{"compound": "amorphous InGaZnO4 (a-InGaZnO4)", "system": "Zn atom (neighbours O at 1.94, 1.96, 1.97 and 2.13 Å; nearest metal Zn at 2.87 Å; 2.11 Å from the defect) at an O vacancy (charge +2; the missing O was bonded to 1 In and 3 Zn; nearest metals Zn at 2.0 Å, Zn at 2.1 Å, In at 2.3 Å, Zn at 2.6 Å and In at 3.2 Å)", "method": "r2SCAN ΔSCF", "remark": "not checked against measurements; a learned potential made the glass; without the cell's charged background, about 0.2 eV higher per unit of positive charge", "ΔEB(Zn 2p) with respect to the pristine-film Zn average [eV]": 0.23}
{"compound": "amorphous SiO2 with 4.1×10¹⁴ OH/cm²", "system": "Hf(NO3)4 adsorbed on a full inhibitor layer of acetic acid (bound by AcOH + OH* → C2H3O2* + H2O; 3.4 per nm²), less one molecule per cell,, 1.45 nm² supercell, gas pressure 10 Pa", "method": "transition-state theory on r2SCAN+rVV10", "remark": "not checked against measurements; one patch of a glass that a learned potential made; the slab has a lower form; with estimated vibrations", "log10 θ_mol,eq (fractional, non-reactive) at 250 °C": -1.7}